{"formula": "initially bare Si0.5Ge0.5(100), with buckled dimers (p(2×2)), after adsorbing 4.9 HF per nm²", "case": "lateral cell area of 1.23 nm²", "xc": "HSE06//r2SCAN+rVV10", "remark": "a rebuilt layer, which a real surface needn't reach; one random arrangement of the alloy; r2SCAN+rVV10 missed its lab check on level shifts", "VBM of the upper half of the slab vs. vacuum [eV]": -6.07, "lowest unoccupied eigenvalue of the upper half of the slab, aligned to the vacuum level [eV]": -4.11}
{"formula": "a rearranged form of bare β-Ga2O3(010), after replacing 10.2 O per nm² by 2 F each", "case": "1.37 nm² cell", "xc": "r2SCAN+rVV10", "remark": "a rebuilt layer, which a real surface needn't reach", "VBM of the upper half of the slab vs. vacuum [eV]": -9.21, "lowest unoccupied eigenvalue of the upper half of the slab, aligned to the vacuum level [eV]": -4.79}
{"formula": "HF/GaN(10-10) (4.1 molecules nm⁻² adsorbed on the clean surface)", "case": "lateral cell area of 0.99 nm²", "xc": "HSE06//r2SCAN+rVV10", "VBM of the upper half of the slab vs. vacuum [eV]": -7.95, "lowest unoccupied eigenvalue of the upper half of the slab, aligned to the vacuum level [eV]": -3.95}
{"formula": "HF-adsorbed β-Si3N4(10-10) (3.0 molecules/nm², initially bare)", "case": "lateral cell area of 1.32 nm²", "xc": "r2SCAN+rVV10", "remark": "a rebuilt layer, which a real surface needn't reach", "VBM of the upper half of the slab vs. vacuum [eV]": -6.00, "lowest unoccupied eigenvalue of the upper half of the slab, aligned to the vacuum level [eV]": -2.52}
{"formula": "a rearranged form of fluorinated monoclinic ZrO2(-111), with F, after replacing 4.5 O per nm² by 2 F each", "case": "1.33 nm² cell", "xc": "HSE06//r2SCAN+rVV10", "remark": "a rebuilt layer, which a real surface needn't reach", "VBM of the upper half of the slab vs. vacuum [eV]": -9.80, "lowest unoccupied eigenvalue of the upper half of the slab, aligned to the vacuum level [eV]": -3.67}
{"formula": "hydroxylated monoclinic HfO2(001), with 7.6 bridging OH per nm², after replacing 1.9 OH per nm² by F", "case": "lateral cell area of 1.05 nm²", "xc": "HSE06//r2SCAN+rVV10", "VBM of the upper half of the slab vs. vacuum [eV]": -8.23, "lowest unoccupied eigenvalue of the upper half of the slab, aligned to the vacuum level [eV]": -2.19}
{"formula": "OH-covered am-InGaZnO4 in a rearranged geometry, with 0.9 × 10¹⁴ OH/cm² replaced by F", "case": "lateral cell area of 1.16 nm²", "xc": "HSE06//r2SCAN+rVV10", "remark": "one patch of a glass that a learned potential made", "VBM of the upper half of the slab vs. vacuum [eV]": -7.29, "lowest unoccupied eigenvalue of the upper half of the slab, aligned to the vacuum level [eV]": -3.98}
{"formula": "low-quartz SiO2(0001), initially bare with surface Si-O-Si linkages, after 7.0 O per square nanometer are each substituted with 2 F", "case": "lateral cell area of 1.44 nm²", "xc": "r2SCAN+rVV10", "remark": "a rebuilt layer, which a real surface needn't reach", "VBM of the upper half of the slab vs. vacuum [eV]": -9.62, "lowest unoccupied eigenvalue of the upper half of the slab, aligned to the vacuum level [eV]": -2.07}
{"formula": "rearranged configuration of F-bearing a-Al2O3 after HF adsorption at 3.6 molecules/nm²", "case": "lateral cell area of 1.11 nm²", "xc": "r2SCAN+rVV10", "remark": "a rebuilt layer, which a real surface needn't reach; one patch of a glass that a learned potential made", "VBM of the upper half of the slab vs. vacuum [eV]": -8.38, "lowest unoccupied eigenvalue of the upper half of the slab, aligned to the vacuum level [eV]": -2.93}
{"formula": "clean p(2×2)-reconstructed Ge(100) surface with asymmetric (buckled) dimers after uptake of 9.4 N atoms/nm²", "case": "lateral cell area of 1.28 nm²", "xc": "HSE06//r2SCAN+rVV10", "remark": "a rebuilt layer, which a real surface needn't reach; r2SCAN+rVV10 missed its lab check on level shifts", "VBM of the upper half of the slab vs. vacuum [eV]": -4.90, "lowest unoccupied eigenvalue of the upper half of the slab, aligned to the vacuum level [eV]": -3.67}
{"formula": "initially bare bixbyite Y2O3(111) surface at an adsorbed HF coverage of 9.3 nm⁻²", "case": "lateral cell area of 1.94 nm²", "xc": "r2SCAN+rVV10", "remark": "a rebuilt layer, which a real surface needn't reach", "VBM of the upper half of the slab vs. vacuum [eV]": -6.36, "lowest unoccupied eigenvalue of the upper half of the slab, aligned to the vacuum level [eV]": -1.23}
{"formula": "a rearranged form of amorphous Ta2O5 with OH, after adsorbing 6.3 HF per nm²", "case": "1.27 nm² cell", "xc": "HSE06//r2SCAN+rVV10", "remark": "a rebuilt layer, which a real surface needn't reach; one patch of a glass that a learned potential made", "VBM of the upper half of the slab vs. vacuum [eV]": -9.10, "lowest unoccupied eigenvalue of the upper half of the slab, aligned to the vacuum level [eV]": -3.91}
{"formula": "4H-SiC(0001), with one H on each top Si atom, after adsorbing 6.1 H per nm²", "case": "lateral cell area of 0.98 nm²", "xc": "HSE06//r2SCAN+rVV10", "remark": "a rebuilt layer, which a real surface needn't reach; on the hexagonally stacked one of this polytype's two terraces; r2SCAN+rVV10 missed its lab check on level shifts", "VBM of the upper half of the slab vs. vacuum [eV]": -6.24, "lowest unoccupied eigenvalue of the upper half of the slab, aligned to the vacuum level [eV]": -2.87}
{"formula": "initially bare bixbyite In2O3(111) surface at an adsorbed HF coverage of 10.1 nm⁻²", "case": "lateral cell area of 1.78 nm²", "xc": "HSE06//r2SCAN+rVV10", "remark": "a rebuilt layer, which a real surface needn't reach", "VBM of the upper half of the slab vs. vacuum [eV]": -8.38, "lowest unoccupied eigenvalue of the upper half of the slab, aligned to the vacuum level [eV]": -3.85}
{"formula": "initially bare rutile SnO2(110), after replacing 7.0 O per nm² by 2 Cl each", "case": "1.29 nm² cell", "xc": "HSE06//r2SCAN+rVV10", "remark": "a rebuilt layer, which a real surface needn't reach; sensitive to the slab's thickness", "VBM of the upper half of the slab vs. vacuum [eV]": -7.78, "lowest unoccupied eigenvalue of the upper half of the slab, aligned to the vacuum level [eV]": -5.96}
{"formula": "AlN(10-10), with one F on each top Al and one H on each top N, after replacing 1.1 N per nm² by 3 F each", "case": "lateral cell area of 0.93 nm²", "xc": "HSE06//r2SCAN+rVV10", "remark": "a rebuilt layer, which a real surface needn't reach", "VBM of the upper half of the slab vs. vacuum [eV]": -8.76, "lowest unoccupied eigenvalue of the upper half of the slab, aligned to the vacuum level [eV]": -3.53}
{"formula": "hydroxylated wurtzite ZnO(0001), with 5.6 bridging OH per nm², after replacing 3.7 OH per nm² by Cl", "case": "1.08 nm² cell", "xc": "HSE06//r2SCAN+rVV10", "remark": "the polar slab has an unscreened field", "VBM of the upper half of the slab vs. vacuum [eV]": -7.48, "lowest unoccupied eigenvalue of the upper half of the slab, aligned to the vacuum level [eV]": -4.48}
{"formula": "F adsorbed on clean InP(110), coverage 16.3 nm⁻²", "case": "lateral cell area of 1.47 nm²", "xc": "r2SCAN+rVV10", "remark": "a rebuilt layer, which a real surface needn't reach; this method missed its lab check on level shifts", "VBM of the upper half of the slab vs. vacuum [eV]": -6.29, "lowest unoccupied eigenvalue of the upper half of the slab, aligned to the vacuum level [eV]": -4.45}
{"formula": "reconstructed fluorinated rutile TiO2(110) surface with terminal and bridging F, after adsorption of 3.5 HF/nm²", "case": "lateral cell area of 1.15 nm²", "xc": "r2SCAN+rVV10", "remark": "a rebuilt layer, which a real surface needn't reach; sensitive to the slab's thickness", "VBM of the upper half of the slab vs. vacuum [eV]": -8.62, "lowest unoccupied eigenvalue of the upper half of the slab, aligned to the vacuum level [eV]": -5.54}
{"formula": "initially bare Si(100), with buckled dimers (p(2×2)), after adsorbing 8.5 Br per nm²", "case": "1.18 nm² cell", "xc": "r2SCAN+rVV10", "remark": "a rebuilt layer, which a real surface needn't reach; this method missed its lab check on level shifts", "VBM of the upper half of the slab vs. vacuum [eV]": -6.03, "lowest unoccupied eigenvalue of the upper half of the slab, aligned to the vacuum level [eV]": -4.95}
{"formula": "(010) surface of α-MoO3 with 5.4 HF per nm² adsorbed on the clean surface", "case": "lateral cell area of 1.29 nm²", "xc": "r2SCAN+rVV10", "remark": "a rebuilt layer, which a real surface needn't reach; the slab may be too thin", "VBM of the upper half of the slab vs. vacuum [eV]": -8.30, "lowest unoccupied eigenvalue of the upper half of the slab, aligned to the vacuum level [eV]": -5.98}